DFT (PBE) run on Fe2Ni3, (100) film, about 7 Å thick ({211} on the underlying cubic axes) finished: electronic density of states near the Fermi level (within about 0.2 eV) = 1.028 states/eV per atom, near-E_F spin polarization = -67.65 %, largest atomic spin magnetic moment = 2.866 μB
DFT (PBE) run on AgInSn (space group No. 8), (0 1 0)-oriented surface, 8.5 Å slab (remark: doubtful) finished: electronic density of states near the Fermi level (within about 0.2 eV) = 0.291 states/eV per atom